DFT results

Within transition-state theory with Eckart tunneling on ωB97M-V//ωB97X-D3(BJ), the protonolysis reaction GeCl(OH)3(g) + H2O(g) → Ge(OH)4(g) + HCl(g) (remark: this method missed its lab check on rates) is found to have a log10 k at 100 °C (high-pressure limit, k in cm³ molecule⁻¹ s⁻¹) of -21.2, a log10 k at 200 °C (high-pressure limit, k in cm³ molecule⁻¹ s⁻¹) of -19.9, a log10 k at 300 °C (high-pressure limit, k in cm³ molecule⁻¹ s⁻¹) of -19.0 and a log10 k at 400 °C (high-pressure limit, k in cm³ molecule⁻¹ s⁻¹) of -18.3.
Within transition-state theory with Eckart tunneling on ωB97M-V//ωB97X-D3(BJ), the protonolysis reaction ZrCl4(g) + PH3(g) → Zr(PH2)Cl3(g) + HCl(g) (remark: this method missed its lab check on rates) is found to have a log10 k at 100 °C (high-pressure limit, k in cm³ molecule⁻¹ s⁻¹) of -33.9, a log10 k at 200 °C (high-pressure limit, k in cm³ molecule⁻¹ s⁻¹) of -29.3, a log10 k at 300 °C (high-pressure limit, k in cm³ molecule⁻¹ s⁻¹) of -26.3 and a log10 k at 400 °C (high-pressure limit, k in cm³ molecule⁻¹ s⁻¹) of -24.2.
Within transition-state theory with Eckart tunneling on ωB97M-V//ωB97X-D3(BJ), the gas-phase reaction Hf(CH3O)(MeCp)2(CH3) + SiH(NH2)3 → HfH(MeCp)2(CH3) + Si(NH2)3(OCH3) (second reactant: a molecular model of a hydride on nitride; surface modeled: silicon nitride) (remark: not checked against measurements; part of the path wasn't followed, so the barrier may be higher) is found to have a log10 k at 100 °C (high-pressure limit, k in cm³ molecule⁻¹ s⁻¹) of -19.0, a log10 k at 200 °C (high-pressure limit, k in cm³ molecule⁻¹ s⁻¹) of -18.5, a log10 k at 300 °C (high-pressure limit, k in cm³ molecule⁻¹ s⁻¹) of -18.2 and a log10 k at 400 °C (high-pressure limit, k in cm³ molecule⁻¹ s⁻¹) of -17.9.
Within transition-state theory with Eckart tunneling on PW6B95-D3(BJ)//ωB97X-D3(BJ), the gas-phase reaction Ir(Me-amd)(CO)2 + CH3 → Ir(CH3NC(CH3)NCH2)(CO)2 + CH4 (Me-amd: N,N'-dimethylacetamidinate) (remark: not checked against measurements) is found to have a log10 k at 100 °C (high-pressure limit, k in cm³ molecule⁻¹ s⁻¹) of -15.6, a log10 k at 200 °C (high-pressure limit, k in cm³ molecule⁻¹ s⁻¹) of -15.1, a log10 k at 300 °C (high-pressure limit, k in cm³ molecule⁻¹ s⁻¹) of -14.7 and a log10 k at 400 °C (high-pressure limit, k in cm³ molecule⁻¹ s⁻¹) of -14.5.